Computed values

PBEsol run on stepped Ta(110) surface with a single Mn adatom at a close-packed step (remark: functionals disagree on its spin) finished: distance to the nearest Ta atom (at the step's foot) = 2.42 Å, Bader charge (at the step's foot) = -0.30 e, magnitude of its Hirshfeld spin moment (at the step's foot) = 2.76 μB